Simulation summary

MoS2, recoiling Mo atom, 2H polytype, bonded to 6 S, 150-atom cell at 0 K, at r2SCAN+rVV10's lattice, kicked along [-1 0.52 0.48 0.11], 36° from pointing at a bonded neighbour, on a line that passes 0.9 Å from the Mo atom 3.0 Å ahead by r2SCAN molecular dynamics (remark: not checked against measurements; from the kinematics of one head-on collision with a free atom) => minimum incident Xe ion energy to transfer the threshold displacement energy (any surviving defect) 31.9 eV, minimum incident electron energy to transfer the threshold displacement energy (any surviving defect) 774 keV